1. monoclinic gold iridium sulfide AuIrS₂ (#15), 193Ir Mössbauer spectrum: r²SCAN Ir quadrupole splitting 3.47 mm/s, EFG Vzz (Ir) 20.7 ×10²¹ V/m², asymmetry parameter η of the Ir EFG tensor 0.74
2. monoclinic NiPd₈Cu₂ intermetallic (#12): r²SCAN average Bader volume per Ni atom 11.1 Å^3, average Bader volume per Pd atom 15.2 Å^3, average Bader volume per Cu atom 11.2 Å^3